MN12-L gives Cu5Al2 (I4/mmm) (under 2.5 GPa pressure) a density of states within about 0.2 eV of the Fermi level of 0.250 states/eV per atom.
r2SCAN+SOC predicts that BaNbS3 (Pm-3m) has a density of states within about 0.2 eV of the Fermi level of 0.280 states/eV per atom.
PBEsol predicts that NbNi2Al (P4/mmm) has a density of states within about 0.2 eV of the Fermi level of 0.683 states/eV per atom, a shear modulus (Hill average) of 86.74 GPa, a Young's modulus (Hill average) of 226.4 GPa, an elastic constant C11 of 270.2 GPa, an elastic constant C12 of 147.4 GPa and an elastic constant C13 of 159.3 GPa.
r2SCAN+D3(BJ) gives Ti2SiPTe2 (P-4m2) a density of states within about 0.2 eV of the Fermi level of 0.306 states/eV per atom, a shear modulus (Hill average) of 40.18 GPa, a Young's modulus (Hill average) of 97.64 GPa, an elastic constant C11 of 188.9 GPa, an elastic constant C12 of 41.49 GPa and an elastic constant C13 of 21.83 GPa.
LDA gives Mn2FeGe (P4/mmm) a density of states within about 0.2 eV of the Fermi level of 0.758 states/eV per atom, a mean Fermi velocity of 2.233 10⁵ m/s, a spin polarisation near the Fermi level of 28.78 %, a largest spin moment on one atom of 1.877 μB, a magnetocrystalline anisotropy (positive for an easy axis) of 0.016 meV/atom and a magnetocrystalline anisotropy per volume (positive for an easy axis) of 0.215 MJ/m³.
r2SCAN+D3(BJ) predicts that NbMoS4 (P2/m) has a density of states within about 0.2 eV of the Fermi level of 0.551 states/eV per atom.
HSE06+D3(BJ) predicts that NbSnS2Se2 (P-3m1) ((0001) biaxial strain, ε = +0.5%) has a density of states within about 0.2 eV of the Fermi level of 0.283 states/eV per atom.
HSE06 predicts that MoIr3Si5 (P3m1) has a density of states within about 0.2 eV of the Fermi level of 0.100 states/eV per atom, a shear modulus (Hill average) of 65.52 GPa, a Young's modulus (Hill average) of 178.8 GPa, an elastic constant C11 of 321.4 GPa, an elastic constant C12 of 183.0 GPa and an elastic constant C13 of 151.9 GPa.
LDA predicts that half-Heusler URhSb has a density of states within about 0.2 eV of the Fermi level of 2.156 states/eV per atom, a mean Fermi velocity of 0.562 10⁵ m/s, a spin polarisation near the Fermi level of 95.46 % and a largest spin moment on one atom of 1.949 μB.
LDA gives Si7C (Pm) a density of states within about 0.2 eV of the Fermi level of 0.079 states/eV per atom.
HSE06 gives BaAgBr6 (R-3m) a density of states within about 0.2 eV of the Fermi level of 0.225 states/eV per atom.
r2SCAN+rVV10 gives Hf2ZrVN4 (Pmmm) (with the lattice vectors of Hf2ZrTiN4) a density of states within about 0.2 eV of the Fermi level of 0.289 states/eV per atom, a spin polarisation near the Fermi level of 2.32 % and a largest spin moment on one atom of 2.082 μB.
r2SCAN gives Ca3AlNSb2 (Immm) a density of states within about 0.2 eV of the Fermi level of 0.104 states/eV per atom.
r2SCAN+SOC predicts that Ag7Al (Fmmm) (+1.5% [010]/[100] shear strain) has a density of states within about 0.2 eV of the Fermi level of 0.272 states/eV per atom, an energy relative to the unstrained cell of 0.599 meV/atom and a shear stress of 0.768 GPa.
optB88-vdW gives Rh3Sn4 (R-3m) a density of states within about 0.2 eV of the Fermi level of 0.848 states/eV per atom.
r2SCAN predicts that AuGe4 (Ccce) has a density of states within about 0.2 eV of the Fermi level of 0.373 states/eV per atom.